Computed values

Al3InGa2As6 (P1)
functional: PET-OMat-S+D3(BJ) (machine-learned potential)
energy of mixing from In2GaAs3 and Al2GaAs3 in the Cc structure: 4.751 meV/atom